r2SCAN on HSE06 geometries gives the chlorine-magnesium pair (Cl_O–Mg_Al) in α-alumina (space group R-3c) (charge +1, spin 1/2, about C1 symmetry, nucleus: Al with 5 O at 1.77 to 2.02 Å and 1 Cl at 2.26 Å, 2.02 Å from the atom with the most spin) (remark: this charge is never the stable one) a net unpaired spin inside the atomic Voronoi polyhedron of -0.005 electrons.